First-principles data

Crystal	Case	Method	Remark	E(+2/+1) - E_VBM [eV]	E_CBM - E(+2/+1) [eV]	E(+1/0) - E_VBM [eV]	E_CBM - E(+1/0) [eV]
zinc-blende AlP	Ru_i	HSE06	a lower state may be missing; less sure for a partly filled d or f shell; this method missed its lab check	0.80	1.48	1.40	0.88